Computed values

When NbCl5 adsorbed on bare monoclinic HfO2(-111) (coverage 0.76 per nm², intact) is calculated with HSE06-D3//r²SCAN+rVV10 (remark: not checked against measurements; at best metastable, as a reacted form is lower in r2SCAN+rVV10), the adsorption energy (negative if bound) is -3.70 eV.
We ran HSE06 ΔSCF on r²SCAN+rVV10 geometries on an N atom (in NH2; bonded to 2 H, and to Ge of the surface) of the adsorbed product of the step NH3 → NH2* + H* (NH3 dissociates at a bond to H) on Ge(100)-p(2×2) (clean, buckled dimers) (coverage = 0.78/nm2) (remark: not checked against measurements; the product may have lower forms) and found that its core-level N 1s binding-energy shift (relative to N bonded to 3 H in gaseous NH3) is -2.99 eV.
When zinc- and silicon-codoped wurtzite GaN, with 16.7% and 16.7% of cation sites occupied, respectively ((0001)-oriented film at -2% epitaxial strain, biaxial, one Ga32Zn8Si8N48 special quasirandom structure, uniform switching through the hexagonal layered (h-BN-type) phase) is calculated with r²SCAN+rVV10 (remark: this method missed its lab check; real films switch at far lower fields), the intrinsic coercive field from the path's steepest slope (forward) is 53.5 MV/cm and the intrinsic coercive field from the path's steepest slope (backward) is 55.5 MV/cm.
We ran HSE06 on a complex of Ga incorporated on the Si sublattice and Sn incorporated on the Si sublattice (Ga_Si–Sn_Si) in α-quartz SiO2 (charge 0, spin 1/2, about C1 symmetry, nucleus: Ga with 4 O at 1.75 to 1.98 Å, part of the defect, 1.98 Å from the atom with the most spin) (remark: the isotropic part lacks core polarization) and found that its principal ⁶⁹Ga hyperfine value (smallest in size) is -45.6 MHz, its principal ⁶⁹Ga hyperfine value (middle in size) is -47.4 MHz and its principal ⁶⁹Ga hyperfine value (largest in size) is -50.6 MHz.
When the dissociation of CHOH* into HCO* and H* on the Si-terminated HfSi(210) surface (lattice parameters b < c < a) is calculated with rev-vdW-DF2 (remark: not checked against measurements), the reaction energy (each species adsorbed separately) is -0.50 eV.
When interstitial F in Bi3SbTe6 [R-3m] (an ordered alloy, with the pure elements as reservoirs) is calculated with rev-vdW-DF2 with HSE06 band edges (remark: a lower state may be missing; not checked against measurements), the formation energy with Fermi level in mid gap is -2.32 eV and the most stable charge with Fermi level in mid gap is -1 e.
When Mg-doped SiGe (F-43m, 6.25% of Ge sites substituted, 1.5×10²¹ cm⁻³) (ordered alloy, periodic dopants in charge state q = 0, undoped lattice parameters from r2SCAN, w/o SOC) is calculated with TASK on r²SCAN geometries (remark: not checked against measurements), the Fermi level below the valence band edge (undoped host with as many holes in jellium) is 0.739 eV.
When an N atom (in C10H31N5Ta; bonded to H, 2 C and Ta) of reacted Ta(NMe2)5 (turned into C10H31N5Ta (with H from the slab, on O)) on hydroxyl-covered anatase TiO2(001) with a terminal OH density of 4.7 × 10¹⁴ cm⁻² (coverage = 0.78/nm2) is calculated with r²SCAN ΔSCF on r²SCAN+rVV10 geometries (remark: not checked against measurements; the real surface's full reconstruction is left out; other products may be lower), the core-level N 1s binding-energy shift (relative to N bonded to 2 C and Ta in gaseous Ta(NMe2)5, a mean over 5 such atoms) is 2.05 eV, the initial-state part of the N 1s shift (relative to N bonded to 2 C and Ta in gaseous Ta(NMe2)5, a mean over 5 such atoms) is 2.30 eV and the final-state (screening) part of the N 1s shift (relative to N bonded to 2 C and Ta in gaseous Ta(NMe2)5, a mean over 5 such atoms) is -0.25 eV.
We ran LDA on an SnS-type monolayer of GeTe (relaxed from a polar start) (remark: not checked against measurements) and found that its calculated band gap is 0.58 eV.
When gas-phase ligand exchange between AlH(CH3)2 and BBr3 to form AlH(CH3)Br and BBr2CH3 is calculated with r²SCAN-D4//ωB97X-D3(BJ) (remark: not checked against measurements), the reaction enthalpy at 298 K is -119.2 kJ/mol.
We ran r²SCAN molecular dynamics on one impact of a neutral 25 eV Xe atom on ML WSe2 (normal incidence, aimed 0.1 Å from the highest W atom, path passing 1.84 Å from one top Se and 1.87 Å from another, slab at 0 K, depth below the host's highest atom (negative above)) (remark: one trajectory, not a mean) and found that its kinetic energy of the slab (at 318.3 fs) is 8.20 eV and its kinetic energy of the slab (at 360.3 fs) is 6.38 eV.
We ran r²SCAN on a Ga atom (bonded to 4 O at 1.80 to 1.88 Å) in a-In–Ga–Zn–O with cation ratio In:Ga:Zn = 2:1:3 (quenched sample no. 7, free of defects) (remark: such values missed their lab check; a learned potential made the glass) and found that its quadrupole coupling C_Q of ⁷¹Ga is -13.3 MHz and its field-gradient asymmetry η is 0.26.
We ran r²SCAN+rVV10 on the band of the bend of CH bonded to two C and Ru (mixed with the C-C stretch of CH bonded to two C and Ru; the 4th highest in wavenumber of 6 such; 2 modes per cell) at the reacting site after the step RuCp2 → Ru(C5H5)* + C5H5* on Ir(111) with 0.25 ML of O in fcc hollows, (2×2) (1.0 nm² surface cell) (remark: not checked against measurements; the product may have lower forms) and found that its infrared intensity (per cell, field normal to the surface) is 1.2 km/mol.
When the band of the antisymmetric Cu-N stretch of N bonded to two C and two Cu (mixed with the skeletal bend at N bonded to two C and two Cu; one mode per cell) at the reacting site after the step SiMe3(NMe2) → SiMe3* + NMe2* on clean Cu(100) (1.0 nm² surface cell) is calculated with PBEsol (remark: not checked against measurements; the product may have lower forms), the infrared intensity (per cell, field normal to the surface) is 0.0 km/mol.
When Mo/Si-terminated tetragonal MoSi2(110) with one Mo atom at 2.3 Å depth replaced by Zn is calculated with RPBE on rescaled rev-vdW-DF2 geometries (remark: the same calculation in rev-vdW-DF2 missed its lab check on pure metals), the substitution energy (Zn taken from solid Zn, Mo returned to solid Mo) is 3.38 eV and the segregation energy (from the like site 4.6 Å deep, negative if this site is favored) is -0.29 eV.
We ran r²SCAN on r²SCAN+rVV10 geometries on a surface O atom (bonded to 4 La; 0.7 Å below the adsorbate-free surface's top heavy atom) beside reacted SiHMe3 (split into C3H9Si (on O) and H (on La)) on bare hexagonal La2O3(0001) surface (coverage = 0.83/nm2) (remark: other products may be lower) and found that its Bader charge of O (ground state) is -1.36 e.